r2SCAN gives a Zn atom (neighbours O at 1.95, 1.97 and 2.00 Å; H at 1.63 Å; nearest metal Ga at 2.83 Å; 1.63 Å from the defect) at an O vacancy holding two H (charge 0; as two H on metals; the missing O was bonded to 1 In, 1 Ga and 1 Zn; nearest metals Ga at 1.8 Å, Zn at 2.2 Å, In at 2.3 Å, Zn at 2.8 Å and Ga at 3.6 Å) in non-crystalline InGaZnO4 (remark: such values missed their lab check; a learned potential made the glass; includes a lasting rearrangement of the glass) a ⁶⁷Zn quadrupole coupling C_Q (eQV_zz/h) of 17.4 MHz and a quadrupolar asymmetry parameter η_Q of 0.44.